Calculated properties

- rhombohedral ordered Ga0.4Al0.2In0.4Sb (R3m, rhombohedral): HISS computed band-gap energy 0.8 eV
- Sc6AlN7 (R-3): EV93 relative permittivity εr (electronic contribution, averaged over directions) 10.16, isotropically averaged refractive index n(λ → ∞) 3.188